Calculated properties

r2SCAN run on WNi5Al4 (P4/mmm) finished: density = 8.128 g/cm³, mean distance to the nearest neighbour = 2.482 Å, lattice constant a = 2.791 Å, lattice constant c = 15.35 Å, mean distance from the Ni site to its first shell of neighbours = 2.641 Å